Within PBEsol+D3(BJ), Na2CdCl4 in Cmmm (on the lattice of Na2CdBr4) is found to have a calculated band gap of 3.79 eV. BaN2 in C2/c was studied in PBEsol (remark: without LO-TO splitting), where its top optical phonon equals 1602 cm⁻¹. Within r²SCAN, BInTaTi2 in P4/mmm, no. 123 is found to have a volume of 16.3 Å³ per atom. As2In7P2Sb3 in R3m, no. 160 (uniaxially strained by +2.4% along [0001]) was studied in rSCAN, where its calculated band gap equals 0.00 eV. Within MACE-MPA-0+D3(BJ) (machine-learned potential), In2SiGeO7 in P21 is found to have an elastic Debye temperature of 453.4 K. Within r²SCAN, MoZn8 in I4/mmm, no. 139 (lattice fixed to that of MoPd8) (remark: without LO-TO splitting) is found to have a top optical phonon of 176 cm⁻¹. Ta4Cu3 in P6/mmm was studied in SevenNet-l3i5 (machine-learned potential), where its elastic constant C44 equals 47.05 GPa, its Poisson's ratio (Hill average) equals 0.349, its longitudinal speed of sound in a polycrystal equals 4.273 km/s, its transverse speed of sound in a polycrystal equals 2.055 km/s and its elastic Debye temperature equals 276.6 K. Within PBEsol, MgNSr3 in Pm-3m, no. 221 is found to have a bulk modulus of 36 GPa. Within evGW@r2SCAN, AlCsTe2 in I4/mcm, no. 140 is found to have a calculated band gap of 3.58 eV. Within PBEsol+DMFT, CoO2Se2Sr2Zn in P3m1, no. 156 (uniaxially strained by -1.5% along [11-20]) (remark: not the ground state) is found to have a largest lasting moment of a d shell in the paramagnet of 2.836 μB and a largest instantaneous moment of a d shell of 2.869 μB. AgGaHg2Te4 in I-42m, no. 121 was studied in r²SCAN (remark: without LO-TO splitting), where its top optical phonon equals 192 cm⁻¹. Cd4Mg2S3Se3 in P3m1, no. 156 ((0001) in-plane biaxial strain of +2%, no out-of-plane cell relaxation) was studied in PBEsol, where its lowest optical phonon at the zone centre (negative if imaginary) equals 25.00 cm⁻¹. Cd4SnS5 in I4/mmm was studied in HISS, where its calculated band gap equals 0.00 eV. AuInSc2 in P4/mmm, no. 123 (at p = 2 GPa) was studied in SCAN, where its density of states within about 0.2 eV of the Fermi level equals 0.603 states/eV per atom. YAuP in P-6m2 was studied in LDA, where its energy of formation equals -1.05 eV per atom. Within PBEsol, C2SiTi in P3m1, no. 156 (at p = 12 GPa) is found to have a lowest optical phonon at the zone centre (negative if imaginary) of 220.4 cm⁻¹, a mean lattice thermal conductivity at 300 K of 81.04 W/(m K), a lattice thermal conductivity across the c axis at 300 K of 93.52 W/(m K), a lattice thermal conductivity along the c axis at 300 K of 56.07 W/(m K) and a mean lattice thermal conductivity at 300 K with a single isotope of each element of 86.26 W/(m K).